First-principles data

Calculations on Cl substituting for O (site 2 of 4) in IrBi3O7 (Cmcm) (1 in 28) with PBEsol yield a substitution energy of 1.91 eV. Calculations on a zirconium atom occupying a tantalum lattice site in rhombohedral NaBi₂TaO₆ (R3) (1/4 substitution) with r²SCAN+D3(BJ) (remark: doubtful: it includes the strain energy of another functional's geometry) yield a substitution energy of 0.67 eV. With r2SCAN, we obtain for an aluminum atom occupying a tin lattice site (next to 3 Se and 3 Te) in monoclinic Pb₅Sn₂Se₂Te₅ (Cm) (1/6 substitution) a substitution energy of 0.41 eV. With HSE06, we obtain for Al substituting for Sn (site 2 of 2) in AgSn2As3 (Cc) (1 in 12) a substitution energy of -0.54 eV.